Computed values

r²SCAN+rVV10 run on densified amorphous SiO2, one NH3 molecule, at one cell's bottleneck, in a ring of 8 Si and 8 O atoms, centred 1.74 Å from the nearest atom of the undisturbed glass, closest contact H to O 1.82 Å (remark: not checked against measurements; the glass is a bond-switching model; one of the path's saddles is unconfirmed, so the barrier may be too low; a lower path may be missing) finished: permeation barrier (highest point on the lowest-barrier path through the glass, relative to the free gas) = 0.93 eV, E_TS − E_min for diffusion (TS: highest point of the easiest path through the glass, min: lowest-energy site) = 1.54 eV, permeation-barrier zero-point correction ΔE_ZPE = 0.19 eV
r²SCAN on r²SCAN+rVV10 geometries run on amorphous carbon-doped silicon oxide (SiCOH) with a methyl/Si molar ratio of two thirds (represented by Si27C18O45H54), one Cl2 molecule, at one supercell's bottleneck, with a closest Cl–H contact of 2.62 Å and its centre 1.96 Å from the nearest atom of the empty host (remark: not checked against measurements; the glass is a bond-switching model; for the intact gas, which may also react with the glass; a lower path may be missing) finished: permeation barrier (highest point on the lowest-barrier path through the glass, relative to the free gas) = 0.51 eV, E_TS − E_min for diffusion (TS: highest point of the easiest path through the glass, min: lowest-energy site) = 0.66 eV
r²SCAN on r²SCAN+rVV10 geometries run on hydrogenated amorphous silicon carbonitride (a-SiCN:H, 21 at.% H, Si46N32C26H28 cell), one CO2 molecule, site: bottleneck of one cell, ring atoms: 10 Si, 6 C, 4 N, center to nearest atom of undisturbed glass: 1.66 Å, closest contact: O–H 2.18 Å (remark: not checked against measurements; the glass is a bond-switching model; for the intact gas, which may also react with the glass) finished: permeation barrier (highest point on the lowest-barrier path through the glass, relative to the free gas) = 0.76 eV, E_TS − E_min for diffusion (TS: highest point of the easiest path through the glass, min: lowest-energy site) = 0.85 eV
rev-vdW-DF2 on r²SCAN+rVV10 geometries run on OSG (SiCOH) with one methyl group per three Si atoms (modeled as Si30C10O55H30), one CH4 molecule (remark: not checked against measurements; the glass is a bond-switching model; in some cells a lower path may be missing) finished: overall permeation barrier along the optimal minimum-energy path (MEP) through the glass, referenced to the isolated gas species (5-cell median) = 0.64 eV, energy barrier for diffusion along the easiest path through the glass (highest point minus lowest-energy site, median of 5 supercells) = 0.95 eV